Calculated properties

monoclinic sodium iridate (Na2IrO3) (C2/m), +0.75% [100] uniaxial strain
functional: DFT-PBE
total magnetic moment per atom: 0.17 μB/atom

cubic TlMnNi2 (Fm-3m)
functional: WC
total magnetic moment per atom: 1.07 μB/atom

monoclinic MnHgLiF6 (C2/c)
functional: DFT-r2SCAN
total magnetic moment per atom: 0.44 μB/atom

rhombohedral VLi8O6 (R-3)
functional: DFT (LDA)
total magnetic moment per atom: 0.07 μB/atom

MoFe2B4 (Immm)
functional: DFT-PBEsol
total magnetic moment per atom: 0.19 μB/atom

orthorhombic Cr2Sc3Si3 (Cmcm)
functional: DFT-PBE
total magnetic moment per atom: 0.48 μB/atom

tetragonal Pt3Co2Rh (P4/mmm), -0.5% [100] uniaxial strain
functional: DFT-PBE
total magnetic moment per atom: 0.80 μB/atom

Mn3Fe4Co (C2/m)
functional: DFT (LDA)
total magnetic moment per atom: 1.63 μB/atom

orthorhombic VTlCsF6 (Imma)
functional: PBE+U
total magnetic moment per atom: 0.11 μB/atom

SbFeO3 (R3c), +2.25% shear strain between [11-20] and [0001]
functional: DFT-PBEsol
total magnetic moment per atom: 0.00 μB/atom

rhombohedral PtCrNa4F12 (R-3m)
functional: DFT-r2SCAN
total magnetic moment per atom: 0.11 μB/atom

LiCr2InF8 (I422)
functional: DFT-PBE
total magnetic moment per atom: 0.67 μB/atom

rhombohedral MnCdSSe (R3m)
functional: DFT-PBEsol
remark: not the ground state
total magnetic moment per atom: 1.25 μB/atom

orthorhombic VTiO4 (Cmmm), biaxial ε_∥ = -1.2%, (100) plane
functional: DFT-PBEsol
total magnetic moment per atom: 0.17 μB/atom

Cr7Zn6Ge2 (Fd-3m)
functional: DFT-PBE
total magnetic moment per atom: 0.00 μB/atom

cubic europium monotelluride (EuTe) (Fm-3m)
functional: WC
total magnetic moment per atom: 3.50 μB/atom

Mn2ZnAl (P4/mmm)
functional: DFT-PBE
total magnetic moment per atom: 1.26 μB/atom

K2MnCoF6 (P4/mmm)
functional: DFT-HSE06
remark: not the ground state
total magnetic moment per atom: 0.80 μB/atom

rhombohedral VPtCa3O6 (R-3c)
functional: DFT-r2SCAN
total magnetic moment per atom: 0.00 μB/atom

tetragonal BiFeZr2Te2 (P-4m2), biaxial ε_∥ = -3%, (001) plane
functional: DFT-PBEsol
total magnetic moment per atom: 0.34 μB/atom

MnCu6Fe2F18 (P321)
functional: PBE+U
total magnetic moment per atom: 0.41 μB/atom

RbIn2CrF10 (Pmma)
functional: PBE+U
total magnetic moment per atom: 0.00 μB/atom

orthorhombic VTaO4 (Cmmm)
functional: DFT (LDA)
total magnetic moment per atom: 0.33 μB/atom

rhombohedral NiMn2Cs3F9 (R-3m)
functional: DFT-r2SCAN
total magnetic moment per atom: 0.13 μB/atom

CaCu5-type Ni5Y
functional: DFT (LDA)
total magnetic moment per atom: 0.00 μB/atom

NiAs-type chromium(II) telluride
functional: BLYP
total magnetic moment per atom: 1.65 μB/atom
observed: saturation moment per atom 1.2 μB

monoclinic Ni2PtFe (P2/m), biaxial ε_∥ = +1.5%, (010) plane
functional: DFT-PBEsol
total magnetic moment per atom: 1.15 μB/atom

trigonal FeMoPBi (P3m1)
functional: DFT-r2SCAN
total magnetic moment per atom: 0.43 μB/atom

Pt4GeV (P-6m2), +1.2% biaxial strain in the (0001) plane
functional: DFT-PBEsol
total magnetic moment per atom: 0.22 μB/atom

cubic MnNaCs2F6 (Fm-3m)
functional: DFT-PBE
total magnetic moment per atom: 0.40 μB/atom

orthorhombic CuNiCo2 (Imm2), [100], [010] shear strain component = +1.2%
functional: DFT-r2SCAN
total magnetic moment per atom: 1.06 μB/atom

tetragonal Ni5CoMn4 (P4/mmm)
functional: DFT-PBE
total magnetic moment per atom: 2.01 μB/atom